Simulation summary

compound, symmetry, theory, result
Bi2MnAlO6, R3, DFT-PBEsol, highest phonon frequency at q = 0 for the cell used in the calculation 661.6 1/cm; largest local spin magnetic moment μ_spin 3.179 Bohr magnetons
cubic ordered Mg0.75Zn0.25O, "P-43m, no. 215", PET-MAD-S 1.6 (machine-learned potential), highest phonon frequency at q = 0 for the cell used in the calculation 552.7 1/cm; ΔE_mix vs. F-43m ZnO and F-43m MgO -5.560 meV atom⁻¹
monoclinic ordered Hg0.4Zn0.6Te0.2S0.4Se0.4, "Pm, no. 6", PET-OMat-S (machine-learned potential), highest phonon frequency at q = 0 for the cell used in the calculation 292.6 1/cm; ΔE_mix vs. R3m Hg2Zn3S3Se2 and R3m Hg2Zn3Te3Se2 13.27 meV atom⁻¹
Cu4I3Br, P-43m, DFT-PBEsol, highest phonon frequency at q = 0 for the cell used in the calculation 161.5 1/cm; ΔE_mix vs. F-43m CuI and F-43m CuBr 6.118 meV atom⁻¹
tetragonal ordered AlAs0.5P0.5, "P-4m2, no. 115", DFT-PBE, highest phonon frequency at q = 0 for the cell used in the calculation 402.7 1/cm; ΔE_mix vs. F-43m AlAs and F-43m AlP 8.070 meV atom⁻¹
rhombohedral ordered LiTa0.5Nb0.5O3, "R3, no. 146", DFT-PBE, highest phonon frequency at q = 0 for the cell used in the calculation 763.2 1/cm; ΔE_mix vs. R-3 LiNbO3 and R-3 LiTaO3 1.096 meV atom⁻¹
orthorhombic Ga2Al2PN3, "Fmm2, no. 42", DFT-PBE, highest phonon frequency at q = 0 for the cell used in the calculation 623.6 1/cm; ΔE_mix vs. P-4m2 GaAlP2 and P-4m2 GaAlN2 174.1 meV atom⁻¹
jadeite (NaAlSi2O6), C2/c, DFT-PBE, highest phonon frequency at q = 0 for the cell used in the calculation 1040 1/cm
tetragonal ordered CaTe0.5Se0.5, "P4/mmm, no. 123", DFT (LDA), highest phonon frequency at q = 0 for the cell used in the calculation 224.9 1/cm; ΔE_mix vs. Fm-3m CaSe and Fm-3m CaTe 46.42 meV atom⁻¹
orthorhombic TiGeO4, "Pnc2, no. 30", DFT-PBEsol, highest phonon frequency at q = 0 for the cell used in the calculation 794.6 1/cm; ΔE_mix vs. Pbcn GeO2 and Pbcn TiO2 8.986 meV atom⁻¹
tetragonal AsF5, "I4/m, no. 87", PBE+D3(BJ), highest phonon frequency at q = 0 for the cell used in the calculation 751.1 1/cm
monoclinic NaLaHfZrO6, "Cm, no. 8", MACE-MPA-0 (machine-learned potential), highest phonon frequency at q = 0 for the cell used in the calculation 749.2 1/cm